Calculated properties

When orthorhombic Hg<sub>5</sub>La<sub>2</sub>Sn<sub>3</sub> in Cmmm is calculated with r2SCAN, the net spin moment is 0.00 Bohr magnetons per atom.
We ran r2SCAN on orthorhombic CaCdFeGaO<sub>5</sub> in P2<sub>1</sub>2<sub>1</sub>2<sub>1</sub> and found that its net spin moment is 0.00 Bohr magnetons per atom.
We ran r2SCAN on rhombohedral Ga<sub>3</sub>NO<sub>3</sub> in R-3m and found that its net spin moment is 0.00 Bohr magnetons per atom.
When rhombohedral Ir<sub>4</sub>LaO<sub>24</sub>Sr<sub>7</sub>Ta<sub>4</sub> in R3 is calculated with r2SCAN, the net spin moment is 0.00 Bohr magnetons per atom.
When Li3Ga3N4 in R3m is calculated with r2SCAN, the net spin moment is 0.00 Bohr magnetons per atom.
We ran r2SCAN on tetragonal N<sub>2</sub>PoZr<sub>2</sub> in P4<sub>2</sub>/nmc and found that its net spin moment is 0.00 Bohr magnetons per atom.
We ran r2SCAN on Lu2(CN2)3 in P6/mmm and found that its net spin moment is 0.00 Bohr magnetons per atom.
We ran r2SCAN on monoclinic HgS<sub>4</sub>Ti<sub>2</sub> in P2/m and found that its net spin moment is 0.00 Bohr magnetons per atom.
When tetragonal AgInS<sub>4</sub>Si in I-4 is calculated with r2SCAN, the net spin moment is 0.00 Bohr magnetons per atom.
We ran r2SCAN on ScAlN2 in P3m1 and found that its net spin moment is 0.00 Bohr magnetons per atom.
When monoclinic Co<sub>4</sub>Mo<sub>3</sub>NbSi<sub>4</sub> in C2 is calculated with r2SCAN, the net spin moment is 0.31 Bohr magnetons per atom.
When Ni2InSb in Pmma is calculated with r2SCAN+rVV10, the net spin moment is 0.00 Bohr magnetons per atom.
We ran r2SCAN on tetragonal Be<sub>2</sub>CuGaSe<sub>4</sub> in I-4 and found that its net spin moment is 0.00 Bohr magnetons per atom.
When orthorhombic BNZr<sub>4</sub> in Cmmm is calculated with r2SCAN, the net spin moment is 0.00 Bohr magnetons per atom.
We ran r2SCAN on orthorhombic LaNb<sub>8</sub>O<sub>14</sub> in Pbam and found that its net spin moment is 0.00 Bohr magnetons per atom.
We ran r2SCAN on rhombohedral AlBe<sub>3</sub>CuO<sub>5</sub> in R-3m and found that its net spin moment is 0.00 Bohr magnetons per atom.
When tetragonal GeLaMg in P4/nmm is calculated with r2SCAN, the net spin moment is 0.27 Bohr magnetons per atom.
We ran r2SCAN on orthorhombic GeNi<sub>12</sub>Sn<sub>2</sub>Zn<sub>9</sub> in Pmm2 and found that its net spin moment is 0.00 Bohr magnetons per atom.
We ran HSE06 on tetragonal Al<sub>7</sub>GaLu<sub>4</sub>O<sub>24</sub>Sc<sub>4</sub> in I4<sub>1</sub>/a and found that its net spin moment is 0.00 Bohr magnetons per atom.
When orthorhombic O<sub>2</sub>Se in Pbcm is calculated with r2SCAN, the net spin moment is 0.00 Bohr magnetons per atom.
We ran r2SCAN+rVV10 on trigonal B<sub>12</sub>BiPbSc<sub>7</sub> in P3m1 (remark: the magnetic order is undecided) and found that its net spin moment is 0.02 Bohr magnetons per atom.
We ran r2SCAN+rVV10 on ScInTe2 in R-3m and found that its net spin moment is 0.00 Bohr magnetons per atom.
When tetragonal Ba<sub>9</sub>K<sub>4</sub>Na<sub>14</sub>O<sub>18</sub> in P4mm is calculated with r2SCAN+rVV10, the net spin moment is 0.00 Bohr magnetons per atom.
When monoclinic Cs<sub>2</sub>GaNbSe<sub>5</sub> in C2 is calculated with r2SCAN+rVV10, the net spin moment is 0.00 Bohr magnetons per atom.